Simulation summary

HSE06 hybrid DFT predicts that a substitutional O impurity at the N site complexed with a substitutional Y impurity at the Al site in wurtzite aluminum nitride [P6_3mc] (most stable geometry for each charge state) (remark: not checked against measurements) has a lowest principal value of the elastic dipole (positive if it expands the crystal) (charge -1, Fermi level at the valence band top) of 15.1 eV, a middle principal value of the elastic dipole (positive if it expands the crystal) (charge -1, Fermi level at the valence band top) of 27.5 eV and a highest principal value of the elastic dipole (positive if it expands the crystal) (charge -1, Fermi level at the valence band top) of 28.7 eV.
HSE06 hybrid DFT gives a substitutional Al impurity at the Ga site complexed with a native O interstitial in IGZO [P2/m] (no cation disorder, lowest-energy defect geometry at each charge) (remark: not checked against measurements) a relaxation volume (charge 0) of 6.6 Å³, a slope of the formation energy with tensile biaxial strain in the (001) plane (charge 0) of -8 meV/% and a slope of the formation energy with tensile strain under uniaxial stress along [100] (charge 0) of -26 meV/%.
harmonic transition-state theory on rev-vdW-DF2 gives the surface reaction Al(CH3)2(ads) + RuF5(ads) → Al(CH3)2F(ads) + RuF4(ads) on Al-terminated RuAl(100) (remark: this method missed its lab check on barriers; a lower minimum lies just before the saddle) a log10 of the forward rate constant in s⁻¹ (200 °C, per site at unit coverages) of 9.6, a log10 of the forward rate constant in s⁻¹ (300 °C, per site at unit coverages) of 10.3 and a log10 of the forward rate constant in s⁻¹ (400 °C, per site at unit coverages) of 10.8.
RPBE//r2SCAN+rVV10 predicts that the removal of one surface atom as H2O(g) on OH-terminated amorphous Al2O3 (restructured, HCl uptake of 1.8 molecules nm⁻²) (surface area of 1.11 nm² per cell) (remark: not checked against measurements; a rebuilt layer, which a real surface needn't reach; an upper bound; one patch of a glass that a learned potential made) has a removal energy (at the easiest site found, with any ligands taken from the surface) of 0.39 eV.
DFT (PBEsol) gives Ar migration by the interstitial mechanism in beta-Ga2O3 [C2/m] (path: the lowest for long-range travel along one line, charge 0) (remark: not checked against measurements) a migration barrier of 0.29 eV, a migration volume (positive if pressure raises the barrier) of 0.2 Å³, a slope of the migration barrier with tensile biaxial strain in the (001) plane of -3 meV/% and a slope of the migration barrier with tensile strain under uniaxial stress along [100] of 8 meV/%.
scalar-relativistic r2SCAN predicts that the isolated neutral Mo–Ru diatomic system (lowest state identified, negative values mean the ruthenium end is negative) has a dipole moment (1.3 Å apart) of -1.03 D, a dipole moment (1.4 Å apart) of -1.05 D, a dipole moment (1.5 Å apart) of -0.62 D, a dipole moment (1.6 Å apart) of -0.61 D, a dipole moment (1.8 Å apart) of -0.59 D and a dipole moment (2 Å apart) of -0.68 D.
RPBE//rev-vdW-DF2 predicts that the SiHF* ⟶ SiF* + H* dissociation on the mixed Ru/Si-terminated (110) facet of RuSi (CsCl type) (remark: not checked against measurements) has a reaction energy (each species adsorbed separately) of 0.06 eV.
HSE06 hybrid DFT gives a substitutional S impurity at the O site in monoclinic hafnia (charge -1, spin 1/2, on the O site with 3 Hf at a mean 2.08 Å, about C1 symmetry, nucleus: Hf with 7 O at 2.06 to 2.27 Å, 3.13 Å from the atom with the most spin) (remark: hardly checked against measurements for such a metal; the orbital term is left out, and may be large; the isotropic part lacks core polarization) an isotropic ¹⁷⁷Hf hyperfine coupling a of -22.4 MHz and an axial ¹⁷⁷Hf hyperfine coupling b (A∥ = a + 2b) of 6.01 MHz.
HSE06 hybrid DFT predicts that an oxygen divacancy in monoclinic zirconium dioxide (charge +1, spin 1/2, on the O site with 4 Zr at a mean 2.21 Å and the O site with 3 Zr at a mean 2.09 Å, about C1 symmetry, nucleus: O with 4 Zr at 2.14 to 2.30 Å, 6.09 Å from the atom with the most spin) has an isotropic ¹⁷O hyperfine coupling a of -12.3 MHz, an axial ¹⁷O hyperfine coupling b (A∥ = a + 2b) of -1.34 MHz, a quadrupole coupling eQVzz/h of ¹⁷O of -1.02 MHz, a field-gradient asymmetry η of 0.46, a net spin on the atom (in its Voronoi cell) of 0.010 electrons and a net s spin on the atom (in its PAW sphere) of 0.001 electrons.
rev-vdW-DF2 predicts that the surface reaction Al(C2H5)3Cl_ads → Al(C2H5)3_ads + Cl_ads on IrAl(110), Al/Ir termination (remark: this method puts whole depositions too far uphill; a bond is so stretched that an adsorbate may be little more than its pieces) has a reaction energy (each species adsorbed separately) of -0.21 eV.
optB88-vdW//PBE0-D3(BJ) predicts that the gas-phase reaction HMe-amd → CH3NC(CH3)NCH2 + H2 (HMe-amd: N,N'-dimethylacetamidine) (remark: not checked against measurements) has a reaction enthalpy at 298 K of 118.1 kJ/mol.
r2SCAN+rVV10//rev-vdW-DF2 gives Al(N(CH3)2)Cl2(ad) dissociation to Al(N(CH3)2)Cl(ad) + Cl(ad) over Al3Ti(110) (Al termination) (remark: the same calculation in rev-vdW-DF2 missed its lab check) an activation barrier from the adsorbed reactant of 0.29 eV and an energy of the transition state relative to the gas-phase reactant of -2.31 eV.
PBEsol on r2SCAN geometries predicts that Ru diffusing by the vacancy mechanism in titanium monocarbide [Fm-3m] (C-site substitutional–vacancy pair, vacancy also on the C site) (remark: the same calculation in r2SCAN missed its lab check) has an activation energy of diffusion at a fixed vacancy concentration of 1.85 eV.
PBE0-D3(BJ) predicts that the gas-phase reaction GeCl3(OSiH3) → GeCl3 + OSiH3 has a Ge-O distance to the leaving ligand in the reactant of 1.728 Å, a total Wiberg-Mayer bond order to the leaving ligand of 0.80, a relaxed force constant of the bond that breaks of 439 N/m, a Bader charge on the leaving ligand in the reactant of -0.61 e and an electronic dissociation energy to unrelaxed fragments of 415 kJ/mol.
HSE06 ΔSCF predicts that an O atom (bonded to 1 Si at 1.68 Å and 2 Al at 1.81 to 1.88 Å; 5.0 Å into the amorphous Al2SiO5 from the interface at the N face (000-1) of GaN) in a stack of Al2SiO5/GaN(0001) (remark: atoms' shifts narrowly missed their lab check; one small model of the interface) has a core-level O 1s binding-energy shift (relative to the mean line inside the amorphous Al2SiO5) of 0.62 eV.
dielectric-dependent range-separated hybrid r2SCAN predicts that the Cl_S defect in freestanding single-layer 2H-MoS2 at +2% biaxial strain (remark: a charge is only barely stable; such values missed their lab check) has a transition level above valence band (0/-1) of 2.16 eV, a transition level below conduction band (0/-1) of 0.08 eV and a transition level relative to the vacuum level (0/-1) of -4.35 eV.
scalar-relativistic Hartree-Fock predicts that the isolated neutral Br–Zr diatomic system (zero of energy at infinitely separated atoms, lowest electronic state obtained) (remark: not checked against measurements) has an interaction energy (1.3 Å apart) of 57.87 eV, an interaction energy (1.4 Å apart) of 39.03 eV, an interaction energy (1.5 Å apart) of 25.76 eV, an interaction energy (1.6 Å apart) of 16.51 eV, an interaction energy (1.8 Å apart) of 5.564 eV and an interaction energy (2 Å apart) of 0.269 eV.
rev-vdW-DF2 predicts that the MoOBr3 adsorbate on a Mo/Si-terminated (110) slab of tetragonal MoSi2 (remark: this method missed its lab check on binding energies) has a harmonic free energy of adsorption at 10 Pa (200 °C) of -3.41 eV, a harmonic free energy of adsorption at 10 Pa (300 °C) of -3.10 eV and a harmonic free energy of adsorption at 10 Pa (400 °C) of -2.79 eV.
LAK on r2SCAN geometries gives a Zn atom (neighbours O at 1.92, 1.94 and 1.96 Å; H at 1.72 Å; nearest metal Zn at 2.87 Å; 1.72 Å from the defect) at an O vacancy holding one H (charge +1; as H on metal; the missing O was bonded to 2 In and 2 Zn; nearest metals Zn at 1.8 Å, Zn at 1.9 Å, In at 2.2 Å, In at 2.6 Å and Ga at 3.4 Å) in a-In–Ga–Zn–O with cation ratio In:Ga:Zn = 2:1:2 (remark: such values missed their lab check; a learned potential made the glass) a quadrupole coupling C_Q of ⁶⁷Zn of 21.3 MHz and a field-gradient asymmetry η of 0.57.
r2SCAN with semicore states predicts that an O atom (bonded to 4 In at 2.12 to 2.47 Å) in In2O3 in the amorphous phase (pristine, quenched model 3) (remark: such values missed their lab check; a learned potential made the glass) has a quadrupole coupling C_Q of ¹⁷O of -2.37 MHz.
transition-state theory on optB88-vdW//r2SCAN+rVV10 gives the reaction BuCCH → C6H9* + H* (by C-H scission; BuCCH = 1-hexyne) on bare W(110) (1.13 nm² cell, gas at 10 Pa) (remark: r2SCAN+rVV10 missed its lab check on sticking probabilities) a Arrhenius activation energy of the reaction from the adsorbed state (250 °C) of 1.04 eV, a log10 of the rate constant of the reaction from the adsorbed state in s⁻¹ (250 °C) of 3.6, a log10 of the reverse rate constant in s⁻¹ (250 °C) of 3.0 and a log10 of the reaction probability per collision (250 °C) of 0.0.
ωB97M-V/SMD//B3LYP-D4 gives the intermediate in the aqueous cleavage of the Si-H bond of SiH(SiH3)2-H (a cluster model of silicon) by water (3 further explicit waters, in pure water, associative path; at this point: adduct) a Si-H Wiberg bond order (bond to the leaving group) of 0.91, an intrinsic atomic orbital charge on the central Si of 0.37 e, an intrinsic atomic orbital charge on the leaving H of -0.16 e and a Si-O Wiberg bond order (new bond) of 0.31.
HSE06 hybrid DFT gives Mn on Sn's site in rutile SnO2 [P42/mnm] (remark: the carriers may be the host's own; a charge may not be stable; this method missed its lab check) a highest stable charge of 1 e.
RPBE//rev-vdW-DF2 predicts that the reaction Ru(cod)* + O* → Ru* + cyclo[CH(O)CH2CH2CHCHCH2CH2CH]* on Ru(0001) (cod: 1,5-cyclooctadiene) (remark: the saddle is only one stage's, and another may be higher; the barrier may be too low, as DFT didn't follow the whole path; DFT didn't follow the whole path) has an activation barrier from the separately adsorbed reactants of 2.71 eV.